First-principles data

| crystal | system | method | remark | Ru–C separation at the saddle point for the bond that breaks [Å] | lower bound on the imaginary frequency of the transition state [1/cm] |
|---|---|---|---|---|---|
| bare (110) face of molybdenum | reaction RuCpEt(CO)2 → Ru(C5H5)(CO)2* + Et* (RuCpEt(CO)2 = dicarbonyl(cyclopentadienyl)(ethyl)ruthenium), 1.12 nm² supercell | r2SCAN+rVV10 | - | 2.40 | 238 |
| bare (111) face of platinum | reaction RuCpEt(CO)2 → Ru(C5H5)Et(CO)* + CO* (RuCpEt(CO)2 = dicarbonyl(cyclopentadienyl)(ethyl)ruthenium), 1.07 nm² supercell | r2SCAN+rVV10 | its electronic state is in doubt | 2.62 | 208 |